1. Ru5PdAl6 (Immm): r2SCAN cell volume per atom 13.3 A^3/atom
2. Na2In3Ge (Cm): r2SCAN cell volume per atom 25.9 A^3/atom
3. FePd2Pt5 (I4/mmm): r2SCAN cell volume per atom 14.9 A^3/atom
4. HfPd3Pt4 (Immm): r2SCAN cell volume per atom 15.6 A^3/atom
5. NaPaI4 (C2/m): r²SCAN+rVV10 cell volume per atom 39.5 A^3/atom
6. Tl3Sc3HfS8 (R-3m): r2SCAN cell volume per atom 24.5 A^3/atom
7. La3Au2 (C2/m): r2SCAN cell volume per atom 30.8 A^3/atom
8. ZrCoIrGa (F-43m): r2SCAN cell volume per atom 15.1 A^3/atom
9. Sr2MgZn2 (P4/mbm): r2SCAN cell volume per atom 29.7 A^3/atom
10. CsMgCrCl6 (P312): r²SCAN+U+rVV10 cell volume per atom 29.5 A^3/atom
11. Ag3BiS3 (R-3): r2SCAN cell volume per atom 22.6 A^3/atom
12. Sr8AgN2 (C2/m): r²SCAN+rVV10 cell volume per atom 43.6 A^3/atom
13. Rb4LaNp3S8 (R-3m): r²SCAN+rVV10 cell volume per atom 29.1 A^3/atom
14. Ti3Cu2Au (P4mm): r2SCAN cell volume per atom 15.2 A^3/atom
15. La3ScSi2 (Immm): r2SCAN cell volume per atom 27.9 A^3/atom
16. C9H17NO4 (P21): r²SCAN+rVV10 cell volume per atom 7.7 A^3/atom